We ran PBEsol on r²SCAN geometries on Sc dissolved in IrO2 [#136] (rich limits set by the pure elements or spontaneous vacancies, ignoring other compounds) (remark: the same calculation in r2SCAN missed its lab check) and found that its equilibrium activation energy of diffusion by Ir vacancies, from its most stable site (Ir-rich) is 7.58 eV and its equilibrium activation energy of diffusion by Ir vacancies, from its most stable site (O-rich) is 4.92 eV.